First-principles data

[transition-state theory on rev-vdW-DF2//r2SCAN+rVV10] a-TiO₂ slab with 4.1 surface OH per nm², reaction O-H* + HfCl4 → O-HfCl3* + HCl at a full inhibitor layer of ethanol (bound by EtOH + OH* → C2H5O* + H2O; 4.1 per nm²), less one molecule per cell,, supercell area 1.46 nm², p_gas = 10 Pa (remark: not checked against measurements; from a constrained structure, not a true saddle; one patch of a glass that a learned potential made; the products lie above the transition state; with estimated vibrations): Arrhenius activation energy of the reaction from the adsorbed state at 250 °C = 0.79 eV, log10 of the surface reaction rate constant relative to the adsorbed state, k in s⁻¹, T = 250 °C = 5.5, log10 of the reactive sticking coefficient at 250 °C = 0.0
[ωB97M-V/SMD//B3LYP-D4] fourth transition state in the aqueous cleavage of the Si-N bond of Si(NH2)2(OH)-NHSiH3 (a cluster model of silicon nitride) by HF with H3PO4, 3 further explicit waters, etchant at 1 mol/L, its parts already together, associative path; at this point: Si-N breaks: Si(central)–N(leaving) Wiberg index = 0.06, central Si atomic charge (IAO) = 1.90 e, leaving-nitrogen IAO charge = -1.03 e
[r2SCAN+rVV10//rev-vdW-DF2] scission of surface-bound CCH₂CH₂CCCH₂CHC into surface-bound CH₂CCCH₂CHC and CH₂C on Ir(211) (remark: the same calculation in rev-vdW-DF2 missed its lab check): barrier height from the adsorbed reactant to the transition state = 1.87 eV
[RPBE//rev-vdW-DF2] cyclo[C(CH(CH₃)₂)CH₂CH₂CH(CH₃)CH₂CH₂]_ad → cyclo[C(CH(CH₃)₂)CH₂CH₂CH(CH₃)CH₂CH]_ad + H_ad on the (101̄5) surface of Ru (remark: not checked against measurements): energy change of the surface reaction, each species adsorbed on its own = -0.85 eV
[r2SCAN meta-GGA] a-InGaZnO (In:Ga:Zn = 2:1:2), In atom (bonded to 5 O; 3.82 Å from the defect) at an O vacancy (charge 0; the missing O was bonded to 3 In and 1 Ga; nearest metals Ga at 1.8 Å, In at 2.0 Å, In at 2.4 Å, In at 2.5 Å and Ga at 3.5 Å) (remark: such values missed their lab check, which had only other elements; a learned potential made the glass): indium-115 quadrupolar coupling C_Q = 195 MHz, asymmetry parameter η of the electric field gradient tensor = 0.89
[r2SCAN+rVV10//rev-vdW-DF2] reaction Rh(C2H4)2(Cp)* → Rh(cyclo[CCHCHCHCH])(C2H4)2* + H* on Rh(111) (remark: the same calculation in rev-vdW-DF2 missed its lab check; the slab's lower magnetic state isn't used): barrier height from the adsorbed reactant to the transition state = 0.61 eV, energy of the activated complex relative to the reactant in the gas phase = -1.17 eV
[PBEsol on HSE06 geometries] baddeleyite-type HfO₂, substitutional Al impurity at the Hf site complexed with a substitutional N impurity at the O site, charge state -1, total spin 1/2, O site with CN = 3 (avg. O–Hf 2.08 Å), point group ≈ C1 (remark: this charge is never the stable one): spin population summed over all Al atoms = 0.00 electrons, spin population summed over all Hf atoms = 0.01 electrons, spin population summed over all N atoms = 0.81 electrons, spin population summed over all O atoms = 0.19 electrons
[ωB97M-V/SMD//B3LYP-D4] Ge-O bond cleavage in Ge(OH)₃-OH by HF₂⁻ in aqueous solution, 3 extra explicit H2O, [etchant] = 1 M, associative pathway (remark: this method missed its lab check; the change with temperature is unreliable): free energy of activation ΔG_act (80 °C, max. rise from reactants or any prior minimum) = 36.7 kJ mol⁻¹, log10 of the pseudo-first-order Eyring rate constant per bond in s⁻¹ at 80 °C and 1 mol/L etchant = 7.4
[r2SCAN+rVV10] hydrogen-passivated Si(100)-2×1 surface with one H bonded to each dimer Si atom, reaction Si-H* + ZrCl4 → Si-Cl* + ZrHCl3 (ligand's swap with surface hydrogen), A_cell = 1.18 nm² (remark: its k-points omit Γ, so the gap may be too wide): lowest unoccupied orbital energy of the slab on the vacuum scale after the step, once any gaseous product has left = -3.78 eV
[PBEsol ΔSCF on r2SCAN geometries] GaInO₄Zn (space group P2/m), substitutional Al impurity at the Zn site complexed with an In-site vacancy, Ga and Zn ordered in rows, charge -2, on the In site with 6 O at 2.15 to 2.21 Å, atom: O with 1 Al at 1.75 Å and 2 In at 2.11 Å, 1.7 Å from the defect (remark: such values missed their lab check): O 1s core-level shift relative to the same site in the perfect crystal = -1.01 eV, O 1s core-level shift with respect to the site-averaged pristine bulk value = -1.24 eV
[r2SCAN+rVV10 on rescaled r2SCAN geometries] IrSi (space group Pnma), O trapped at a vacancy of Si, O next to 2 Si and 1 Ir, including the vacancy's formation, O taken from H2O with release of H2, removed Si referred to the pure element (remark: not checked against measurements): E_sol (no ZPE) = 4.91 eV, solution energy with zero-point vibrational energy (ZPVE) evaluated at the r2SCAN level = 4.68 eV
[PBEsol on HSE06 geometries] wurtzite GaN, substitutional Si impurity at the N site, charge 0, spin 1/2, about C1 symmetry, nucleus: N with 4 Ga at 1.93 to 1.97 Å, 3.26 Å from the atom with the most spin: ¹⁴N isotropic hyperfine coupling constant = 9.58 MHz, nitrogen-14 anisotropic hyperfine parameter (A∥ − a)/2 = 3.65 MHz, e²Qq/h (¹⁴N) = 0.32 MHz, Voronoi atomic spin population ρ = 0.072 electrons
[RPBE on r2SCAN+rVV10 geometries] Mo on free-standing 1L h-BN with a V_B under +2% biaxial strain (tensile) (remark: the same calculation in r2SCAN+rVV10 missed its lab check): binding energy at the most stable site, relative to the free atom (positive = bound) = 8.73 eV, ΔETS for atom permeation, referenced to the gas-phase atom = -6.89 eV, most favorable site energy, adatom on the perfect sheet as reference = -8.86 eV, saddle-point energy for permeation through the sheet, relative to an adatom on the pristine sheet = -7.01 eV
[optB88-vdW//r2SCAN+rVV10] bare Pt(111) slab, inhibitor layer of butanethiol (bound by BuSH → C4H9S* + ½ H2), in-plane cell area 1.67 nm² (remark: r2SCAN+rVV10 missed its lab check on layers' densities and losses): differential adsorption reaction energy per molecule, 4.2 → 4.8 molecules/nm² (negative = exothermic) = -0.78 eV, differential adsorption reaction energy per molecule, 4.8 → 5.4 molecules/nm² (negative = exothermic) = -0.84 eV, differential adsorption reaction energy per molecule, 5.4 → 6 molecules/nm² (negative = exothermic) = -0.31 eV
[r2SCAN meta-GGA] amorphous In-Ga-Zn oxide (In:Ga:Zn = 3:1:1), O atom (bonded to 3 In; to 4 In without the defect; 3.22 Å from the defect) at interstitial H (charge -1; as H on metal; nearest metals In at 1.8 Å, Ga at 1.9 Å, In at 2.8 Å, In at 3.0 Å and In at 3.2 Å) (remark: not checked against measurements; a learned potential made the glass; usually not the lowest form at this charge; without the cell's charged background, about 0.2 eV higher per unit of positive charge; with the core hole its sign may differ): initial-state ΔBE(O 1s) vs. the O mean in the defect-free film = -0.22 eV, defect-induced initial-state shift in the O 1s binding energy of the same atom = -0.25 eV
[PBE0-D3(BJ)//ωB97X-D3(BJ)] the gas-phase ion-pair formation e⁻ + SeO2F2 → SeO2F⁺ (rearranged) + F⁻ + e⁻ (remark: not checked against measurements): Eth (thermochemical, 0 K) = 10.85 eV
[r2SCAN+rVV10] amorphous C₉₆H₅₄ (a-C:H, [H] = 36 at.%), one Kr atom (remark: not checked against measurements; the glass is a bond-switching model): binding energy at the deepest site in the host (free gas as zero, negative if bound, median across 5 cells) = -0.30 eV, ZPE-corrected solution energy at the most stable site (relative to the free gas, negative if bound, median of 5 cells) = -0.28 eV
[transition-state theory on optB88-vdW//r2SCAN+rVV10] a-Ta₂O₅ slab with 4.7 surface OH per nm², reaction [C2H3O2]* + Ru(tmm)(CO)3 → [C2H3O2]Ru(tmm)(CO)2* + CO (Ru(tmm)(CO)3 = tricarbonyl(trimethylenemethane)ruthenium) at a full inhibitor layer of acetic acid (bound by AcOH + OH* → C2H3O2* + H2O; 3.9 per nm²), less one molecule per cell,, supercell area 1.27 nm², p_gas = 10 Pa (remark: not checked against measurements; from a constrained structure, not a true saddle; one patch of a glass that a learned potential made; the slab has a lower form; with estimated vibrations): Arrhenius activation energy of the reaction from the adsorbed state at 250 °C = 1.75 eV, log10 of the surface reaction rate constant relative to the adsorbed state, k in s⁻¹, T = 250 °C = -4.2, base-10 logarithm of the reverse rate coefficient in s⁻¹ at 250 °C = 9.0, log10 of the reactive sticking coefficient at 250 °C = -9.5
[RPBE on rescaled r2SCAN geometries] Mo (space group Im3̄m), free-standing 0.22 nm thick (110) film, 1 atom thick, at 300 K, current in the [11̄1̄] direction (remark: not checked against measurements; the relaxation wasn't fully converged; functionals differ widely on its moments): ballistic electrical conductance per unit transverse length = 10.6 G₀/nm, Sharvin conductance per unit area = 3.68 ×10¹⁵ S/m², ballistic conductance per unit area normalised by its bulk value = 3.01, fraction of bulk conductivity at the same constant scattering time = 2.48
[DFT (PBEsol)] Ta_6 on tetragonal W₂N (β-Mo₂N type), clean (001) surface, lowest-energy structure lying parallel to the surface (remark: the surface is metastable, as it has a lower form): shortest Ta-Ta distance in the cluster = 2.75 Å, nearest-neighbour distance to surface N = 2.00 Å, total Bader charge of the cluster = 2.00 e, net spin magnetisation of the cluster by Hirshfeld partitioning = 0.0 μB, energy to detach the cluster from the support with its shape held frozen (positive if bound) = 28.48 eV
[r2SCAN+rVV10] W(110) with 25% of its top-layer atoms replaced by Ag (remark: the added element's arrangement is assumed): Ag d-band center relative to EF, topmost layer = -4.46 eV, W d-band center relative to EF, topmost layer = 0.01 eV
[r2SCAN+rVV10] wurtzite AlN with Zn on 25% of the cation sites and Hf on 25% of the cation sites, stress-free, one quasi-random Al24Zn12Hf12N48 cell, single domain (remark: not checked against measurements): elastic constant C11 = 284 GPa, elastic constant C12 = 143 GPa, elastic constant C13 = 128 GPa, elastic constant C33 = 199 GPa, elastic constant C44 = 87 GPa
[r2SCAN ΔSCF on HSE06 geometries] HfO2/SiO2 on Si(001), O atom (bonded to 2 Si at 1.65 to 1.66 Å with an angle of 137°; 2.4 Å from the defect's centre; 0.1 Å into the Si from the Si/SiO2 interface at the channel's upper face) at a Si dangling bond (backed by two Si and one O) with added Br (charge 0; 0.2 Å into the Si from the Si/SiO2 interface at the channel's upper face) in a stack (remark: atoms' shifts narrowly missed their lab check; one small model of the interface; includes this model's interface dipole): O 1s core-level shift relative to the mean binding energy inside the defect-free amorphous SiO₂ on the channel's upper face = -0.83 eV
[HSE06 on r2SCAN geometries] a-InGaZnO (In:Ga:Zn = 5:1:3), Zn atom (bonded to 5 O; 3.70 Å from the defect) at interstitial H (charge -1; as H on metal; nearest metals In at 1.8 Å, Zn at 1.9 Å, In at 2.7 Å, Zn at 2.8 Å and Zn at 3.6 Å) (remark: such values missed their lab check; a learned potential made the glass; usually not the lowest form at this charge): nuclear quadrupole coupling constant C_Q of ⁶⁷Zn = 19.4 MHz